Simulation summary

Calculations on a surface Ti atom (bonded to 6 Si, and to O of the adsorbate; 0.2 Å below the adsorbate-free surface's top heavy atom) beside reacted O2 (split into 2 × O (on Si and Ti)) on bare, unpassivated (001) surface of the C54 polymorph of TiSi₂ (coverage 0.64 per nm²) with r²SCAN+rVV10 (remark: the thin slab distorts; the surface is metastable, as it has a lower form; other products may be lower) yield a shortest bond length Ti-Si of 2.49 Å, a longest bond length Ti-Si of 2.74 Å and a bond length Ti-O (to the adsorbate) of 2.08 Å.